DFT results

With PBEsol, we obtain for S grain boundary diffusion along the Σ9 (221)[1-10] symmetric tilt boundary in fcc Cu (remark: the same calculation in r2SCAN missed its lab check) a segregation energy referenced to the solute's lowest-energy site in bulk Cu (negative values favor segregation) of -0.69 eV.